Simulation summary

We ran PBEsol on r2SCAN geometries on an Hf atom inserted into amorphous Ru80P20 (relaxed from the largest voids, site-averaged) (remark: the same calculation in r2SCAN missed its lab check; a learned potential made the glass; other atoms move most in some hops; single hops understate the barrier to diffusion) and found that its single-hop diffusion barrier, easiest hop is 2.09 eV.

When an extra Li atom in amorphous Ta75Si25 (relaxed from the largest voids, mean over sites) is calculated with PBEsol on r2SCAN geometries (remark: the same calculation in r2SCAN missed its lab check; a learned potential made the glass; single hops understate the barrier to diffusion), the single-hop diffusion barrier, easiest hop is 0.81 eV and the dissolution energy at the saddle point of the lowest-barrier hop, relative to bulk Li is 2.17 eV.

We ran PBEsol on r2SCAN geometries on an extra Ru atom in amorphous Ru50Ti50 (relaxed from the largest voids, mean over sites) (remark: the same calculation in r2SCAN missed its lab check; a learned potential made the glass; the glass settled further at some sites; some hops end in hardly any well; single hops understate the barrier to diffusion) and found that its single-hop diffusion barrier, easiest hop is 1.13 eV.

When an extra Ge atom in amorphous TaC (relaxed from the largest voids, mean over sites) is calculated with r2SCAN (remark: this method missed its lab check; a learned potential made the glass; the glass settled further at some sites; some hops don't start from their lowest state; single hops understate the barrier to diffusion), the single-hop diffusion barrier, easiest hop is 1.52 eV.

We ran RPBE on r2SCAN geometries on an Si atom inserted into amorphous Ru50Zr50 (relaxed from the largest voids, site-averaged) (remark: the same calculation in r2SCAN missed its lab check; a learned potential made the glass; some hops don't start from their lowest state; single hops understate the barrier to diffusion) and found that its single-hop diffusion barrier, easiest hop is 1.04 eV.

We ran PBEsol on r2SCAN geometries on an Hf atom inserted into amorphous Pd80Si20 (relaxed from the largest voids, site-averaged) (remark: the same calculation in r2SCAN missed its lab check; a learned potential made the glass; other atoms move most in some hops; single hops understate the barrier to diffusion) and found that its single-hop diffusion barrier, easiest hop is 1.23 eV.

We ran r2SCAN on an Sn atom inserted into amorphous WSi2 (relaxed from the largest voids, site-averaged) (remark: this method missed its lab check; a learned potential made the glass; a lower path may be missing; single hops understate the barrier to diffusion) and found that its single-hop diffusion barrier, easiest hop is 1.07 eV and its dissolution energy at the saddle point of the lowest-barrier hop, relative to bulk Sn is 2.31 eV.

We ran RPBE on r2SCAN geometries on an Pd atom inserted into amorphous Ti42Si8N50 (relaxed from the largest voids, site-averaged) (remark: the same calculation in r2SCAN missed its lab check; a learned potential made the glass; the glass settled further at some sites; single hops understate the barrier to diffusion) and found that its single-hop diffusion barrier, easiest hop is 1.41 eV.

We ran PBEsol on r2SCAN geometries on an extra Na atom in amorphous NbN (relaxed from the largest voids, mean over sites) (remark: the same calculation in r2SCAN missed its lab check; a learned potential made the glass; the glass settled further at some sites; single hops understate the barrier to diffusion) and found that its single-hop diffusion barrier, easiest hop is 1.86 eV.

We ran PBEsol on r2SCAN geometries on an Mg atom inserted into amorphous Hf41Si11N48 (relaxed from the largest voids, site-averaged) (remark: the same calculation in r2SCAN missed its lab check; a learned potential made the glass; single hops understate the barrier to diffusion) and found that its single-hop diffusion barrier, easiest hop is 1.42 eV and its dissolution energy at the saddle point of the lowest-barrier hop, relative to bulk Mg is 1.60 eV.

When an extra Ge atom in amorphous Ti35Al15N50 (relaxed from the largest voids, mean over sites) is calculated with RPBE on r2SCAN geometries (remark: the same calculation in r2SCAN missed its lab check; a learned potential made the glass; single hops understate the barrier to diffusion), the single-hop diffusion barrier, easiest hop is 1.65 eV and the dissolution energy at the saddle point of the lowest-barrier hop, relative to bulk Ge is 3.14 eV.

We ran r2SCAN on an Be atom inserted into amorphous Mo2C (relaxed from the largest voids, site-averaged) (remark: this method missed its lab check; a learned potential made the glass; single hops understate the barrier to diffusion) and found that its single-hop diffusion barrier, easiest hop is 1.39 eV and its dissolution energy at the saddle point of the lowest-barrier hop, relative to bulk Be is 1.23 eV.

We ran PBEsol on r2SCAN geometries on an extra Ge atom in amorphous Ni50Zr50 (relaxed from the largest voids, mean over sites) (remark: the same calculation in r2SCAN missed its lab check; a learned potential made the glass; other atoms move most in some hops; single hops understate the barrier to diffusion) and found that its single-hop diffusion barrier, easiest hop is 0.83 eV.

We ran PBEsol on r2SCAN geometries on an La atom inserted into amorphous Ta50N32O18 (relaxed from the largest voids, site-averaged) (remark: the same calculation in r2SCAN missed its lab check; a learned potential made the glass; some hops end in hardly any well; the glass settled further at some sites; other atoms move most in some hops; single hops understate the barrier to diffusion) and found that its single-hop diffusion barrier, easiest hop is 2.75 eV and its dissolution energy at the saddle point of the lowest-barrier hop, relative to bulk La is 0.15 eV.

We ran r2SCAN on an extra Zn atom in amorphous Ru50Zr50 (relaxed from the largest voids, mean over sites) (remark: this method missed its lab check; a learned potential made the glass; single hops understate the barrier to diffusion) and found that its single-hop diffusion barrier, easiest hop is 0.82 eV.

We ran PBEsol on r2SCAN geometries on an added V atom in a-Ta50N32O18 (relaxed from the largest voids, site-averaged) (remark: the same calculation in r2SCAN missed its lab check; a learned potential made the glass; other atoms move most in some hops; some hops don't start from their lowest state; single hops understate the barrier to diffusion) and found that its single-hop diffusion barrier, easiest hop is 0.98 eV.